{"compound": "monoclinic Y6ScInN8", "space_group": "P2/m, no. 10", "system": "neutral scandium interstitial (Sc(i)), 32-atom cell, from the pure elements", "method": "hybrid DFT (HSE06)", "remark": "doubtful: it includes the strain energy of another functional's geometry", "E_f [eV]": 5.4}
{"compound": "trigonal K3Ta2PbO9", "space_group": "P-3m1, no. 164", "system": "neutral potassium-site vacancy (VK) (site 1 of 2), 30-atom cell", "method": "hybrid DFT (HSE06)", "DOS within ~0.4 eV of E_F [states/eV per atom]": 0.449}
{"compound": "PtAg3", "space_group": "I4/mmm", "method": "TM", "DOS within ~0.4 eV of E_F [states/eV per atom]": 0.291}
{"compound": "Ba2LaFeO6", "space_group": "Fm-3m", "system": "Zr substituting for La, 1 in 4", "method": "DFT (r2SCAN)", "remark": "doubtful: two programs disagree under PBEsol", "net μ_spin per cell [μB]": 13}
{"compound": "Hf2Fe3Pt", "space_group": "P63/mmc", "system": "Ru substituting for Fe, 1 in 18", "method": "DFT (PBEsol)", "remark": "doubtful", "lattice parameter a [Å]": 4.883, "unit-cell parameter c [Å]": 8.351, "avg. dopant–NN distance (12 neighbors) [Å]": 2.725, "relative change in mean atomic volume [%]": 0.815}
{"compound": "Al5GaP4As2", "space_group": "Cm", "method": "DFT (PBEsol)", "m_h* (harmonic average over directions) [m0]": 0.271}
{"compound": "monoclinic Y2PtZn5", "space_group": "P2_1/m, no. 11", "system": "neutral antisite platinum on the zinc sublattice (PtZn) (9-fold site), 32-atom cell", "method": "hybrid DFT (HSE06)", "DOS within ~0.4 eV of E_F [states/eV per atom]": 0.415}
{"compound": "tetragonal Zr2RuPt3Si4", "space_group": "P-4m2, no. 115", "system": "neutral antisite ruthenium on the platinum sublattice (RuPt) (4-fold site), 30-atom cell, from the pure elements", "method": "DFT (r2SCAN)", "E_f [eV]": 1.1}
{"compound": "orthorhombic Ag2HgGeS2Se2", "space_group": "Fmm2, no. 42", "method": "DFT (PBEsol)", "Voigt–Reuss–Hill shear modulus [GPa]": 15.80, "Young's modulus (Voigt–Reuss–Hill average) [GPa]": 43.58, "Poisson's ratio (Voigt–Reuss–Hill average)": 0.379, "longitudinal sound speed in the polycrystalline material [km/s]": 3.636, "transverse elastic wave velocity in the polycrystal [km/s]": 1.606, "Θ_D (elastic) [K]": 186.9}
{"compound": "cubic VRuCoGa", "space_group": "F-43m, no. 216", "system": "titanium-on-vanadium substitution (Ti(V)), 1 in 8", "method": "DFT (PBEsol)", "lattice parameter a [Å]": 5.840, "avg. dopant–NN distance (8 neighbors) [Å]": 2.553, "relative change in mean atomic volume [%]": 0.438}
{"compound": "tetragonal BaTi4O6", "space_group": "P4/mmm, no. 123", "system": "neutral oxygen-site vacancy (VO) (6-fold site), 33-atom cell", "method": "DFT (r2SCAN)", "DOS within ~0.4 eV of E_F [states/eV per atom]": 0.446}
{"compound": "InSe2", "system": "neutral selenium-site vacancy (VSe) (next to 3 In) in a sheet, 24-atom cell", "method": "HSEsol", "remark": "doubtful", "E_vac − E_VBM [eV]": 6.4}
{"compound": "triclinic Mg3ZnCd6S2Te8", "space_group": "P1, no. 1", "method": "PET-MAD-S 1.6 (machine-learned potential)", "formation energy [eV per atom]": -0.8}
{"compound": "monoclinic Ag5CuAl4", "space_group": "Pm, no. 6", "system": "neutral silver-site vacancy (VAg) (site 3 of 5), 40-atom cell, from the pure elements", "method": "PET-OMat-S (machine-learned potential)", "E_f [eV]": 0.4}
{"compound": "monoclinic MnRu3Ir2", "space_group": "P2/m, no. 10", "method": "PET-OMat-S (machine-learned potential)", "bulk modulus [GPa]": 230}
{"compound": "Hf8C4N3", "space_group": "C2/m", "system": "Zr substituting for Hf (next to 4 C and 1 N), 1 in 16", "method": "DFT (PBEsol)", "substitution energy E_sub [eV]": 0.1}
{"compound": "tetragonal CaMnIrGe2", "space_group": "I-4m2, no. 119", "method": "r2SCAN+rVV10", "cell volume per atom [A^3/atom]": 18}
{"compound": "Fe3Ni5", "space_group": "Cmmm", "method": "MEAM (force field)", "Voigt–Reuss–Hill shear modulus [GPa]": 81.39, "Young's modulus (Voigt–Reuss–Hill average) [GPa]": 212.2, "Γ-point frequency of the computational cell's topmost phonon branch [cm-1]": 295.8, "Poisson's ratio (Voigt–Reuss–Hill average)": 0.304, "longitudinal sound speed in the polycrystalline material [km/s]": 5.857, "transverse elastic wave velocity in the polycrystal [km/s]": 3.110}
{"compound": "orthorhombic SrN6", "space_group": "Fddd, no. 70", "system": "(010) slab, 5.7 Å film", "method": "hybrid DFT (HSE06)", "calculated min. direct gap [eV]": 5.325}
{"compound": "La2HfZrPt2", "space_group": "Ibam", "system": "(001) surface, 9.3 Å film", "method": "PET-MAD-S 1.6 (machine-learned potential)", "surface energy per unit area [J/m²]": 1.3}
{"compound": "cubic Ba2SrCa", "space_group": "F-43m, no. 216", "system": "(110) slab, 6.6 Å film", "method": "hybrid DFT (HSE06)", "remark": "doubtful", "DOS within ~0.2 eV of E_F [states/eV per atom]": 1.009}
{"compound": "monoclinic Sc2S3 (scandium(III) sulfide)", "space_group": "C2/c, no. 15", "system": "(010) slab, 10.8 Å film", "method": "N12", "electron affinity [eV]": 4.0}
{"compound": "CaAu2Si2", "system": "(100) film, about 11 Å thick, with Ag for the outermost Au", "method": "hybrid DFT (HSE06)", "workfunction [eV]": 4.3}
{"compound": "TaMoS3Se", "space_group": "R3m", "system": "neutral Se-on-S antisite (site 2 of 3), 24-atom cell", "method": "rVV10", "remark": "doubtful: the cells may differ in a second way, such as a distortion that only some of them made, so their differences needn't come from the stated change", "DOS within ~0.4 eV of E_F [states/eV per atom]": 0.382}